[rev-vdW-DF2] WOF4 adsorbed on the Cl-precovered (6.4 nm⁻²), Si-terminated (112) surface of tetragonal WSi2, 1.24 nm² cell (remark: this method missed its lab check on clean surfaces; the surface itself rearranges; the layer has a lower arrangement that the search missed; may include a further rebuilding of the surface): adsorption energy, with more negative values meaning stronger binding = -0.48 eV
[RPBE//rev-vdW-DF2] MoF5 on Mo(110) with 10.7 preadsorbed Si atoms per nm², 1.12 nm² cell (remark: the same calculation in rev-vdW-DF2 missed its lab check on clean surfaces; a ligand has nearly left the adsorbed molecule): adsorption energy, with more negative values meaning stronger binding = -1.67 eV
[r2SCAN+rVV10//rev-vdW-DF2] MoBr4 adsorbed on the N(CH3)2-precovered Si-terminated Mo3Si(110) surface (3.7 N(CH3)2/nm²), 1.35 nm² cell (remark: the same calculation in rev-vdW-DF2 missed its lab check on clean surfaces; the layer rearranges into a higher form than its reference, and a lower one may exist; the search may have missed a lower arrangement of the layer): adsorption energy, with more negative values meaning stronger binding = -2.19 eV
[optB88-vdW//rev-vdW-DF2] iPr-dad adsorbed on Al-terminated NiAl(100), iPr-dad: 1,4-diisopropyl-1,4-diazabutadiene (remark: the same calculation in rev-vdW-DF2 missed its lab check): adsorption energy, with more negative values meaning stronger binding = -4.34 eV, ΔE_form with CH4, NH3 and H2 gases as the energy reference = 3.85 eV